[LDA] ordered Hf0.5Zr0.5Sb0.5As0.5 (space group P-3m1, #164) (remark: doubtful: it includes the strain energy of another functional's geometry): ΔE_f = -1.0 eV per atom
[LDA] Tl2VSCl5 (space group I4mm) (remark: doubtful: it includes the strain energy of another functional's geometry): ΔE_f = -1.1 eV per atom
[HSE06+D3(BJ)] C8H6N2O2S4 (space group P-1, #2) (remark: doubtful: it includes the strain energy of another functional's geometry): ΔE_f = -0.2 eV per atom
[HSE] IrTi5 (space group P4/mmm, #123) (remark: doubtful: it includes the strain energy of another functional's geometry): ΔE_f = -0.4 eV per atom
[r²SCAN+rVV10] alpha-Bi2O5Se (space group Aem2, #39): ΔE_f = -1.3 eV per atom [observed: formation enthalpy -902.5 kJ/mol, or -1.169 eV/atom (polycrystal, 298.15 K, solution calorimetry)]
[HSE] AlMg2Zn (space group P6_3/mmc, #194) (remark: doubtful: it includes the strain energy of another functional's geometry): ΔE_f = 0.0 eV per atom
[GGA-PBEsol] Lu2Mn2O3Se2 (space group I4/mmm, #139) (remark: not the ground state): ΔE_f = -2.0 eV per atom
[r²SCAN-L] GePtSi (space group Pnma, #62) (remark: doubtful: it includes the strain energy of another functional's geometry): ΔE_f = -0.2 eV per atom
[r²SCAN] Al2Fe9Si (space group P-3m1, #164): ΔE_f = -0.2 eV per atom
[HSE] B2PdPt5 (space group Immm, #71): ΔE_f = -0.3 eV per atom
[GGA-PBEsol] CdO6SiZn3 (space group R3m, #160): ΔE_f = -1.5 eV per atom
[r²SCAN+D3(BJ)] O6S2Ti (space group P-3m1, #164): ΔE_f = -1.9 eV per atom
[LDA] C10H6Br6N2O2 (space group P-1, #2) (remark: doubtful: it includes the strain energy of another functional's geometry): ΔE_f = -0.3 eV per atom
[OFR2] Li3Pt7 (space group C2/m, #12) (remark: doubtful: it includes the strain energy of another functional's geometry): ΔE_f = -0.4 eV per atom
[LDA] ordered W0.5Mo0.5Se0.75Te1.25 (space group Cm, #8) (remark: doubtful: it includes the strain energy of another functional's geometry): ΔE_f = -0.3 eV per atom
[r²SCAN+rVV10] Co3Ge2Si2Zr (space group Pm, #6): ΔE_f = -0.2 eV per atom